Computed values

Cr2P [Pnma, no. 62]
functional: r2SCAN
heat of formation: -0.4 eV atom⁻¹

LuNbO3 [Pbca, no. 61]
functional: r2SCAN+rVV10
heat of formation: -3.3 eV atom⁻¹

Ti2NbV [Fm-3m, no. 225]
functional: r2SCAN
heat of formation: 0.1 eV atom⁻¹

CrRh3O6 [P2/c, no. 13]
functional: r2SCAN+U
heat of formation: -1.3 eV atom⁻¹